According to DFT-PBEsol, AlCo (Pmmn) (remark: without LO-TO splitting) has a top optical phonon of 388 cm-1.